DFT results

Crystal  Space group  Case  Method  Remark  Result
wurtzite GaN  P63mc  Mn on Ga's site next to Sc on Ga's site, charge 0, spin 2, about Cs symmetry, nucleus: Sc with 4 N at 2.05 to 2.09 Å, part of the defect, 3.17 Å from the atom with the most spin  DD-PBE0 on HSE06 geometries  -  local spin population from Voronoi analysis 0.008 electrons
4H-SiC  P63mc  Cd on Si's site, 4H polytype, charge +1, spin 3/2, on the hexagonal site of Si, about C3v symmetry, nucleus: Si with 4 C at 1.86 to 1.89 Å, 1.86 Å from the atom with the most spin, mean of 6 alike  DD-PBE0 on HSE06 geometries  -  local spin population from Voronoi analysis 0.009 electrons
monoclinic HfO2  P21/c  Al on Hf's site next to Ta on Hf's site, charge +1, spin 1/2, about C1 symmetry, nucleus: Hf with 7 O at 2.03 to 2.31 Å, 2.31 Å from the atom with the most spin  HSE06  a lower, rearranged state exists  local spin population from Voronoi analysis -0.009 electrons; integrated p spin density inside the atomic PAW sphere -0.001 electrons; d contribution to the site's PAW-sphere spin magnetisation -0.008 electrons
monoclinic ZrO2  P21/c  Ga on Zr's site next to a vacancy of O, charge -2, spin 1/2, on the O site with 3 Zr at a mean 2.09 Å, about C1 symmetry, nucleus: Zr with 7 O at 2.04 to 2.27 Å, 3.46 Å from the atom with the most spin  HSE06  -  local spin population from Voronoi analysis 0.012 electrons; spin-up minus spin-down s occupation in the atom's PAW sphere 0.003 electrons; d contribution to the site's PAW-sphere spin magnetisation 0.009 electrons
hexagonal La2O3  P-3m1  Zr on La's site, charge 0, spin 1/2, about Cs symmetry, nucleus: La with 7 O at 2.37 to 2.78 Å, 3.53 Å from the atom with the most spin, mean of 2 alike  r2SCAN on HSE06 geometries  this charge is never the stable one  local spin population from Voronoi analysis 0.026 electrons
β-Ga2O3  -  Si–Mg complex (Si_Ga–Mg_Ga), charge +1, spin 1/2, on the Ga site with 4 O at a mean 1.84 Å and the Ga site with 6 O at a mean 2.00 Å, about C1 symmetry, nucleus: Ga with 4 O at 1.83 to 1.87 Å, 4.36 Å from the atom with the most spin  PBEsol on HSE06 geometries  -  local spin population from Voronoi analysis 0.001 electrons
zinc-blende GaP  F-43m  Si on P's site, charge 0, spin 1/2, about Cs symmetry, nucleus: Ga with 3 P at 2.35 to 2.39 Å and 1 Si at 2.37 Å, 2.37 Å from the atom with the most spin, mean of 2 alike  PBEsol on HSE06 geometries  probably depends on the cell's size; sensitive to the k-mesh  local spin population from Voronoi analysis 0.013 electrons
ordered Hf0.5Zr0.5O2  #7  H–La complex (H_i–La_Hf), polar orthorhombic phase, Hf and Zr in alternate (001) planes, charge -1, spin 1/2, about C1 symmetry, nucleus: Zr with 7 O at 2.03 to 2.30 Å, 3.53 Å from the atom with the most spin  PBEsol on HSE06 geometries  this charge is never the stable one  local spin population from Voronoi analysis 0.009 electrons
diamond cubic Si  -  F–Te complex (F_i–Te_Si), charge 0, spin 1/2, about C3v symmetry, nucleus: F with 1 Si at 1.72 Å, part of the defect, 6.02 Å from the atom with the most spin  PBEsol on HSE06 geometries  the cell is far too small for this state; sensitive to the k-mesh  local spin population from Voronoi analysis 0.002 electrons
diamond-cubic Ge  #227  substitutional Pt impurity, at the measured lattice, charge +1, spin 1/2, about C3v symmetry, nucleus: Ge with 4 Ge at 2.45 Å, 7.97 Å from the atom with the most spin, mean of 3 alike  PBEsol on HSE06 geometries  sensitive to the k-mesh  local spin population from Voronoi analysis 0.013 electrons